DFT results

ordered Zr0.2Hf0.8N in #71 was studied in DFT-PBEsol, where its density of states within about 0.2 eV of the Fermi level equals 0.287 states/eV per atom. Ge2SbAuTe5 in P3m1 (+2% biaxial strain in the (0001) plane) was studied in DFT (r2SCAN), where its density of states within about 0.2 eV of the Fermi level equals 0.586 states/eV per atom. PdNi3 in P4/mmm (-3.6% uniaxial strain along [110]) was studied in LDA (VWN), where its density of states within about 0.2 eV of the Fermi level equals 1.824 states/eV per atom, its spin polarisation near the Fermi level equals -76.64 % and its largest spin moment on one atom equals 0.700 μB. Within DFT-PBEsol, Al1 Cu1 Ti2 in #47 (on the lattice of Mn2CuAl) is found to have a density of states within about 0.2 eV of the Fermi level of 0.956 states/eV per atom and a mean Fermi velocity of 2.922 10⁵ m/s. Within PW91, Cu1 Ga1 O2 in #156 is found to have a density of states within about 0.2 eV of the Fermi level of 0.446 states/eV per atom, a mean Fermi velocity of 1.355 10⁵ m/s and a largest spin moment on one atom of 0.000 μB. B2 Lu1 Ru3 in #191 (-1.5% biaxial strain in the (0001) plane) was studied in rSCAN, where its density of states within about 0.2 eV of the Fermi level equals 0.585 states/eV per atom. Within DFT (LDA), Ag1 In1 in #187 is found to have a density of states within about 0.2 eV of the Fermi level of 0.272 states/eV per atom. Within DFT (r2SCAN), Nb1 S4 V1 in #65 is found to have a density of states within about 0.2 eV of the Fermi level of 0.635 states/eV per atom.